Computed values

crystal; space group; functional; remark; result
Ag2Cu2InSn; I4mm; DFT (PBEsol); -; minimum optical phonon frequency ω_min at the Γ point (imaginary modes negative) 64.83 cm⁻¹
monoclinic InGa2BSb4; #6; hybrid DFT (HSE06); -; enthalpy of formation 0.06 eV/atom
monoclinic ScGa2Cu3O6; #12; DFT (PBEsol); doubtful: it relaxed to a cell whose proportions differ from the given one's by over 8%; "average electronic part of the relative permittivity 6.053; lattice thermal conductivity at room temperature, averaged over x, y and z 14.15 W m-1 K-1; mean κ_lat of the monoisotopic crystal at room temperature 14.29 W m-1 K-1; static refractive index n(0) averaged over directions 2.460"
KBC; P63/mmc; vdW-DF3-opt1; without LO-TO splitting; highest optical phonon frequency at Γ 966 cm⁻¹
tetragonal ZrW2B2; #139; DFT (r2SCAN); -; "density of states N(E) averaged over approximately E_F ± 0.2 eV 0.287 states/eV per atom; intraband plasma frequency ω_p (isotropic average) 5.173 eV; ħω_p,ab 5.357 eV; unscreened plasma frequency along c 4.784 eV; direction-averaged ρλ 13.80 10⁻¹⁶ Ω m²; ρ_0λ within the basal plane 12.53 10⁻¹⁶ Ω m²"
HfRuSi; Pnma; BEEF-vdW; -; cell volume per atom 15.9 Å3/atom
rhombohedral Ga7NP6; #160; hybrid DFT (HSE06); -; calculated band gap E_g 0.43 eV
TiMoPtNi; Pmmm; SCAN; -; enthalpy of formation -0.55 eV/atom